| Crystal | Space group | System | Method | Remark | Substitutional energy [eV] |
|---|---|---|---|---|---|
| L12 Rh3Ta | - | chromium-for-rhodium substitution, 1 in 24 | hybrid DFT (HSE06) | doubtful: it includes the strain energy of another functional's geometry | 1.02 |
| Rb2BaO2 | C2/m | Na substituting for Ba, 1 in 7 | hybrid DFT (HSE06) | doubtful: it includes the strain energy of another functional's geometry | 4.61 |